DFT results

MgLa2YO (space group P4/mmm), F substituting for O, 1 in 6 | DFT-PBEsol | ΔE_sub: 1.02 eV